First-principles data

Task: estimate the LAK result for BeCd4Se3Te2 (Imm2).
Answer: calculated band gap 1.24 eV

Q: What does HISS give for WV3S8 (P-6m2) (on the lattice of WMo3S8)?
A: The highest spin moment of any atom is 1.140 μ_B.